First-principles data

harmonic transition-state theory on r2SCAN+rVV10//rev-vdW-DF2 predicts that H2(ads) → 2 H(ads) on acac-covered Ru(0001) (2.5 ligands nm⁻²) (1.59 nm² cell, acac: acetylacetonate) (remark: the same calculation in rev-vdW-DF2 missed its lab check on clean surfaces' barriers) has a decadic logarithm of the forward rate coefficient in s⁻¹ at 200 °C of 13.0, a decadic logarithm of the forward rate coefficient in s⁻¹ at 300 °C of 13.1, a decadic logarithm of the forward rate coefficient in s⁻¹ at 400 °C of 13.1, a common logarithm of the rate constant of the back reaction in s⁻¹ per site, at 300 °C and unit coverages of 7.0 and a log10 of the reactive uptake coefficient at 300 °C, excluding site blocking by the layer of 0.0. harmonic transition-state theory on optB88-vdW//rev-vdW-DF2 predicts that the reaction SiClI2* → SiI2* + Cl* on Si-terminated ZrSi2(021) (axes c < a < b) (remark: the same calculation in rev-vdW-DF2 missed its lab check on barriers; the saddle has no imaginary mode on a rigid slab; the surface itself rearranges; the saddle is mainly another motion than the bond's breaking) has a decadic logarithm of the forward rate coefficient in s⁻¹ at 200 °C of 7.5, a decadic logarithm of the forward rate coefficient in s⁻¹ at 300 °C of 8.3, a decadic logarithm of the forward rate coefficient in s⁻¹ at 400 °C of 8.9 and a common logarithm of the rate constant of the back reaction in s⁻¹ per site, at 300 °C and unit coverages of 2.5. harmonic transition-state theory on optB88-vdW//rev-vdW-DF2 gives the reaction Ir(acac)2* + O* → Ir(acac)* + CH3C(O)2CHC(CH3)O* on Ir(211) (acac: acetylacetonate) (remark: the same calculation in rev-vdW-DF2 missed its lab check on barriers; the barrier may be far too high, as the path may not begin at the reactant's lowest pose) a common logarithm of the rate constant of the forward reaction in s⁻¹ per site, at 200 °C and unit coverages of -9.9, a common logarithm of the rate constant of the forward reaction in s⁻¹ per site, at 300 °C and unit coverages of -6.0, a common logarithm of the rate constant of the forward reaction in s⁻¹ per site, at 400 °C and unit coverages of -3.2 and a common logarithm of the rate constant of the back reaction in s⁻¹ per site, at 300 °C and unit coverages of 2.2. harmonic transition-state theory on rev-vdW-DF2 gives PH2* → PH* + H* on the Si-terminated Mo3Si(110) surface (remark: this method missed its lab check on barriers) a decadic logarithm of the forward rate coefficient in s⁻¹ at 200 °C of 10.9, a decadic logarithm of the forward rate coefficient in s⁻¹ at 300 °C of 11.3, a decadic logarithm of the forward rate coefficient in s⁻¹ at 400 °C of 11.5 and a common logarithm of the rate constant of the back reaction in s⁻¹ per site, at 300 °C and unit coverages of 7.9. harmonic transition-state theory on RPBE//rev-vdW-DF2 predicts that the reaction MoOBr4* → MoBr4* + O* on Mo/N-terminated β-Mo2N(001) (remark: the path may rise further; a much lower path may exist; only an estimate, as no saddle converged; further bonds break past the saddle) has a decadic logarithm of the forward rate coefficient in s⁻¹ at 200 °C of -6.5, a decadic logarithm of the forward rate coefficient in s⁻¹ at 300 °C of -3.1, a decadic logarithm of the forward rate coefficient in s⁻¹ at 400 °C of -0.8, a common logarithm of the rate constant of the back reaction in s⁻¹ per site, at 300 °C and unit coverages of -4.4 and a log10 of the reactive sticking coefficient at 300 °C of 0.0. harmonic transition-state theory on optB88-vdW//rev-vdW-DF2 gives the reaction SiFI2* → SiI2* + F* on Si-terminated tetragonal MoSi2(112) (remark: the same calculation in rev-vdW-DF2 missed its lab check on barriers; only an estimate, as no saddle converged) a decadic logarithm of the forward rate coefficient in s⁻¹ at 200 °C of 7.7, a decadic logarithm of the forward rate coefficient in s⁻¹ at 300 °C of 8.6 and a decadic logarithm of the forward rate coefficient in s⁻¹ at 400 °C of 9.2. harmonic transition-state theory on rev-vdW-DF2 gives the elementary step CHC* → C2* + H* on the N-terminated (10-11) surface of ε-phase TaN (remark: this method missed its lab check on barriers) a decadic logarithm of the forward rate coefficient in s⁻¹ at 200 °C of 4.3, a decadic logarithm of the forward rate coefficient in s⁻¹ at 300 °C of 5.9, a decadic logarithm of the forward rate coefficient in s⁻¹ at 400 °C of 7.0 and a common logarithm of the rate constant of the back reaction in s⁻¹ per site, at 300 °C and unit coverages of 1.7. harmonic transition-state theory on rev-vdW-DF2 gives the elementary step ScHBr2* → ScBr2* + H* at the Al/Sc-terminated (111) surface of Al3Sc (remark: this method missed its lab check on barriers) a decadic logarithm of the forward rate coefficient in s⁻¹ at 200 °C of 11.2, a decadic logarithm of the forward rate coefficient in s⁻¹ at 300 °C of 11.6, a decadic logarithm of the forward rate coefficient in s⁻¹ at 400 °C of 11.8 and a common logarithm of the rate constant of the back reaction in s⁻¹ per site, at 300 °C and unit coverages of 10.9. harmonic transition-state theory on RPBE//rev-vdW-DF2 gives the reaction cyclo[CH2CH2CHCHCH]* → CpH* + H* on Mo(111) a decadic logarithm of the forward rate coefficient in s⁻¹ at 200 °C of 11.4, a decadic logarithm of the forward rate coefficient in s⁻¹ at 300 °C of 11.7, a decadic logarithm of the forward rate coefficient in s⁻¹ at 400 °C of 11.9 and a common logarithm of the rate constant of the back reaction in s⁻¹ per site, at 300 °C and unit coverages of 8.2. harmonic transition-state theory on rev-vdW-DF2 predicts that the elementary step SiHF* → SiF* + H* at the Co/Si-terminated (100) surface of CoSi (remark: this method missed its lab check on barriers) has a decadic logarithm of the forward rate coefficient in s⁻¹ at 200 °C of 11.3, a decadic logarithm of the forward rate coefficient in s⁻¹ at 300 °C of 11.7, a decadic logarithm of the forward rate coefficient in s⁻¹ at 400 °C of 11.9 and a common logarithm of the rate constant of the back reaction in s⁻¹ per site, at 300 °C and unit coverages of 12.9. harmonic transition-state theory on optB88-vdW//rev-vdW-DF2 predicts that the elementary step CH4* → CH3* + H* at the Co/Si-terminated (110) surface of CoSi2 (remark: the same calculation in rev-vdW-DF2 missed its lab check on barriers) has a decadic logarithm of the forward rate coefficient in s⁻¹ at 200 °C of 0.5, a decadic logarithm of the forward rate coefficient in s⁻¹ at 300 °C of 2.2, a decadic logarithm of the forward rate coefficient in s⁻¹ at 400 °C of 3.4, a common logarithm of the rate constant of the back reaction in s⁻¹ per site, at 300 °C and unit coverages of 5.3 and a log10 of the reactive sticking coefficient at 300 °C of -8.8. harmonic transition-state theory on rev-vdW-DF2 gives the reaction CH3NC(CH3)NCH2* → CH3CNCH3* + CH2N* on Al-terminated θ-CuAl2(001) (remark: this method missed its lab check on barriers) a decadic logarithm of the forward rate coefficient in s⁻¹ at 200 °C of 2.9, a decadic logarithm of the forward rate coefficient in s⁻¹ at 300 °C of 4.5, a decadic logarithm of the forward rate coefficient in s⁻¹ at 400 °C of 5.7, a common logarithm of the rate constant of the back reaction in s⁻¹ per site, at 300 °C and unit coverages of 4.1 and a log10 of the reactive sticking coefficient at 300 °C of 0.0. harmonic transition-state theory on RPBE//rev-vdW-DF2 predicts that H–N bond scission of NH* to H* + N* over the Si/Ti termination of Ti5Si3(0001) (remark: its magnetic state may differ from rev-vdW-DF2's; the program warned about an electronic state) has a decadic logarithm of the forward rate coefficient in s⁻¹ at 200 °C of 3.1, a decadic logarithm of the forward rate coefficient in s⁻¹ at 300 °C of 4.8, a decadic logarithm of the forward rate coefficient in s⁻¹ at 400 °C of 6.0 and a common logarithm of the rate constant of the back reaction in s⁻¹ per site, at 300 °C and unit coverages of -5.0. harmonic transition-state theory on r2SCAN+rVV10//rev-vdW-DF2 predicts that cyclo[CH(SiCl3)CHCHCHCH]* ⟶ (Cp)* + SiCl3* on NbSi2(10-12) with Si termination (remark: the same calculation in rev-vdW-DF2 missed its lab check on barriers) has a decadic logarithm of the forward rate coefficient in s⁻¹ at 200 °C of -4.9, a decadic logarithm of the forward rate coefficient in s⁻¹ at 300 °C of -1.8, a decadic logarithm of the forward rate coefficient in s⁻¹ at 400 °C of 0.4, a common logarithm of the rate constant of the back reaction in s⁻¹ per site, at 300 °C and unit coverages of -4.2 and a log10 of the reactive sticking coefficient at 300 °C of -7.7. harmonic transition-state theory on optB88-vdW//rev-vdW-DF2 gives the reaction HMe-amd* → Me-amd* + H* on Ni(111) (HMe-amd: N,N'-dimethylacetamidine, Me-amd: N,N'-dimethylacetamidinate) (remark: the same calculation in rev-vdW-DF2 missed its lab check on barriers) a decadic logarithm of the forward rate coefficient in s⁻¹ at 200 °C of 9.9, a decadic logarithm of the forward rate coefficient in s⁻¹ at 300 °C of 10.7, a decadic logarithm of the forward rate coefficient in s⁻¹ at 400 °C of 11.3, a common logarithm of the rate constant of the back reaction in s⁻¹ per site, at 300 °C and unit coverages of 5.9 and a log10 of the reactive sticking coefficient at 300 °C of 0.0. harmonic transition-state theory on RPBE//rev-vdW-DF2 predicts that the bond scission of adsorbed CH3 that gives CH2* and H* on copper (111) has a decadic logarithm of the forward rate coefficient in s⁻¹ at 200 °C of -1.6, a decadic logarithm of the forward rate coefficient in s⁻¹ at 300 °C of 0.9, a decadic logarithm of the forward rate coefficient in s⁻¹ at 400 °C of 2.6 and a common logarithm of the rate constant of the back reaction in s⁻¹ per site, at 300 °C and unit coverages of 7.5.